Calculated properties

With MACE-MPA-0 (machine-learned potential), we obtain for RuPd5 (C2/m) a frequency of the lowest Γ-point optical mode (negative values denote imaginary frequencies) of 91.04 cm⁻¹.